Simulation summary

Q: What does RPBE//rev-vdW-DF2 give for transfer of CH₂CHCHCH₂ from adsorbed Ru(CH₂CHCHCH₂) to the Ru(101̄1) surface, leaving a Ru adatom?
A: The activation energy from the adsorbed reactant is 0.48 eV.

Q: What does optB88-vdW//rev-vdW-DF2 give for the reaction Mo(N(CH3)2)4* → Mo(CH3NCH2)(N(CH3)2)3* + H* on Si-terminated tetragonal MoSi2(112) precovered with 15.7 Si per nm² (1.65 nm² cell) (remark: the same calculation in rev-vdW-DF2 missed its lab check on clean surfaces' barriers; the surface itself rearranges; the layer rearranges into a lower form than its reference; an adsorbed state may be short-lived; the barrier may be too high, as the path starts above the reactants' lowest state; the search may have missed a lower arrangement of the layer; the layer is metastable)?
A: The activation energy from the adsorbed reactant is 1.54 eV.

Q: What does optB88-vdW//rev-vdW-DF2 give for the reaction Rh(acac)3* → Rh(acac)2* + acac* on Al/Rh-terminated RhAl(110) (acac: acetylacetonate) (remark: the same calculation in rev-vdW-DF2 missed its lab check; DFT didn't follow the whole path)?
A: The activation energy from the adsorbed reactant is 0.63 eV and the transition-state energy referenced to the vapour-phase reactant is -0.64 eV.

Q: What does RPBE//rev-vdW-DF2 give for the dissociation of adsorbed WOF₂ into adsorbed WF₂ and O on W(110) (remark: the barrier may be too low, as DFT didn't follow the whole path)?
A: The activation energy from the adsorbed reactant is 0.48 eV and the transition-state energy referenced to the vapour-phase reactant is -3.14 eV.

Task: estimate the optB88-vdW//rev-vdW-DF2 result for the reaction CH2NH* → CH2* + NH* on Sc/Si-terminated ScSi(010) (axes c < a < b) (remark: the same calculation in rev-vdW-DF2 missed its lab check; the program warned about an electronic state).
Answer: activation energy from the adsorbed reactant 1.45 eV and transition-state energy referenced to the vapour-phase reactant -0.35 eV

Task: estimate the rev-vdW-DF2 result for the dissociation of adsorbed CH₃CH(CH₃)OH into adsorbed CH₃CH(CH₂)OH and H on Ni(111) (remark: this method missed its lab check).
Answer: activation energy from the adsorbed reactant 0.81 eV and transition-state energy referenced to the vapour-phase reactant 0.09 eV

Q: What does rev-vdW-DF2 give for the elementary step AlH(CH₃)₂Cl* → AlH(CH₃)₂* + Cl* at the Al/Ni-terminated (110) surface of NiAl (remark: this method missed its lab check)?
A: The activation energy from the adsorbed reactant is 0.36 eV.

Task: estimate the RPBE//rev-vdW-DF2 result for the dissociation of adsorbed CH₃C(O)₂CHC(CH₃)O into adsorbed CH₃C(O)₂CHC(CH₂)O and H on Mo(111).
Answer: activation energy from the adsorbed reactant 0.24 eV

Q: What does r2SCAN+rVV10//rev-vdW-DF2 give for the decomposition step of surface-bound cyclic CH(CH₃)CH₂CH₂CH₂CH₂ to cyclic C(CH₃)CH₂CH₂CH₂CH₂ plus adsorbed H on Al/Sc-terminated Al₃Sc(111) (remark: the same calculation in rev-vdW-DF2 missed its lab check)?
A: The activation energy from the adsorbed reactant is 1.23 eV and the transition-state energy referenced to the vapour-phase reactant is 0.70 eV.

Task: estimate the rev-vdW-DF2 result for the reaction CH2CH* → CH2* + CH* on Pt(111) (remark: this method missed its lab check).
Answer: activation energy from the adsorbed reactant 1.52 eV

Q: What does optB88-vdW//rev-vdW-DF2 give for MoO(NH₂)Cl₄* rearrangement to MoO(HCl)(NH)Cl₃* over Mo/N-terminated β-Mo₂N(001) (remark: the same calculation in rev-vdW-DF2 missed its lab check)?
A: The activation energy from the adsorbed reactant is 1.80 eV.

Q: What does RPBE//rev-vdW-DF2 give for the reaction RhO(CH2CHCHCH2)* → RhO* + CH2CHCHCH2* on Rh(211)?
A: The activation energy from the adsorbed reactant is 0.23 eV.